DFT results

At the DFT (PBEsol) level, Rb₂PtC₂ (space group P3̄m1) (on the lattice of K2PtC2) shows an average nearest-neighbour interatomic distance of 2.096 Å and a Rb-site bond length averaged over the 3 nearest neighbours of 2.992 Å.
At the DFT (PBE) level, In₂GaAlN₄ (space group Cm) (+2.25% uniaxial strain along [100], other dimensions held) shows an average nearest-neighbour interatomic distance of 2.004 Å, a shortest N nearest-neighbour distance of 1.943 Å and a maximum distance from N to its first-shell neighbors of 2.211 Å.
At the DFT (PBEsol) level, a sheet of TaWSe4 (+0.75% biaxial strain in its plane) shows an average nearest-neighbour interatomic distance of 2.546 Å, a vertical distance between the top and bottom atoms of 3.349 Å, a shortest W nearest-neighbour distance of 2.540 Å and a maximum distance from W to its first-shell neighbors of 2.546 Å.
At the DFT (PBE) level, Ti₃CuAl₂ (space group P2/m) (+2% biaxial strain in the (001) plane, other dimensions held) shows an average nearest-neighbour interatomic distance of 2.731 Å, a shortest Ti nearest-neighbour distance of 2.742 Å and a maximum distance from Ti to its first-shell neighbors of 2.918 Å.
According to DFT (PBEsol), Co3Pd3In2Bi2 (space group Pmm2) (+2% biaxial strain in the (010) plane, other dimensions held) has an average nearest-neighbour interatomic distance of 2.547 Å, a shortest Co nearest-neighbour distance of 2.426 Å and a maximum distance from Co to its first-shell neighbors of 2.957 Å.
According to DFT (LDA), a 2D slab of Bi₂Se₂Te (-1.6% biaxial strain in its plane) has an average nearest-neighbour interatomic distance of 2.898 Å, a vertical distance between the top and bottom atoms of 7.345 Å, a shortest Se nearest-neighbour distance of 2.827 Å and a maximum distance from Se to its first-shell neighbors of 2.827 Å.
According to DFT (PBE), a 2D slab of tungsten ditelluride has an average nearest-neighbour interatomic distance of 2.736 Å, a vertical distance between the top and bottom atoms of 3.626 Å, a lattice constant a of 3.548 Å and a W-site bond length averaged over the 6 nearest neighbours of 2.736 Å.
According to DFT (r2SCAN), cesium hexafluoroarsenate (space group R3̄) (on the lattice of RbAsF6) has an average nearest-neighbour interatomic distance of 1.897 Å and a Cs-site bond length averaged over the 12 nearest neighbours of 3.047 Å.
At the DFT (PBE) level, a 2D slab of Sn₂S₂SeTe (remark: doubtful: the cells may differ in a second way, such as a distortion that only some of them made, so their differences needn't come from the stated change) shows an average nearest-neighbour interatomic distance of 2.695 Å, a vertical distance between the top and bottom atoms of 3.353 Å, a lattice constant a of 3.811 Å, a length of lattice vector b of 6.707 Å and a Sn-site bond length averaged over the 6 nearest neighbours of 2.736 Å.
According to DFT (PBE), Sn4GeS3Te2 (space group R3m) (+1% biaxial strain in the (0001) plane, other dimensions held) has an average nearest-neighbour interatomic distance of 2.903 Å, a shortest S nearest-neighbour distance of 2.737 Å and a maximum distance from S to its first-shell neighbors of 3.111 Å.
According to DFT (PBE), VZr₂N₃ (space group I4/mmm) (on the lattice of HfZr2N3) has an average nearest-neighbour interatomic distance of 2.206 Å and a V-site bond length averaged over the 6 nearest neighbours of 2.279 Å.
According to DFT (PBEsol), SrBaTi2O6 (space group P4/mmm) (+2% biaxial strain in the (001) plane, other dimensions held) has an average nearest-neighbour interatomic distance of 2.141 Å, a shortest Ba nearest-neighbour distance of 2.836 Å and a maximum distance from Ba to its first-shell neighbors of 2.849 Å.
According to DFT (PBE), bismuth oxysulfide (space group I4/mmm) (on the lattice of Bi2O2Se) has an average nearest-neighbour interatomic distance of 2.545 Å and a S-site bond length averaged over the 20 nearest neighbours of 3.581 Å.
At the DFT (PBEsol) level, BaPbZr₂O₆ (space group Amm2) (+4.5% biaxial strain in the (001) plane, other dimensions held) shows an average nearest-neighbour interatomic distance of 2.198 Å, a shortest Zr nearest-neighbour distance of 2.071 Å and a maximum distance from Zr to its first-shell neighbors of 2.224 Å.
According to DFT (PBEsol), Ge₉Si (space group R3m) (-1.5% biaxial strain in the (0001) plane, other dimensions held) has an average nearest-neighbour interatomic distance of 2.411 Å, a shortest Ge nearest-neighbour distance of 2.387 Å and a maximum distance from Ge to its first-shell neighbors of 2.446 Å.
According to DFT (PBEsol), a 2D slab of tin telluride (-0.75% uniaxial strain in its plane, at right angles to a shortest lattice vector) has an average nearest-neighbour interatomic distance of 2.886 Å, a vertical distance between the top and bottom atoms of 3.139 Å, a shortest Sn nearest-neighbour distance of 2.886 Å, a maximum distance from Sn to its first-shell neighbors of 3.170 Å and a lateral strain ε_lat (in-plane) of 0.416 %.